Tb3CuSiSe7 (P63): theory against experiment

### Density
| source | value | notes |
|---|---|---|
| r2SCAN | 6.7 g/cm³ | calculated |
| lab | 6.595 g/cm³ | hexagonal, calculated from X-ray cell |